Simulation summary

We ran DFT (r2SCAN) on CrPt<sub>4</sub>Ag<sub>3</sub> (space group I4/mmm, #139) (remark: doubtful: it includes the strain energy of another functional's geometry) and found that its ΔE<sub>f</sub> is -0.08 eV per atom.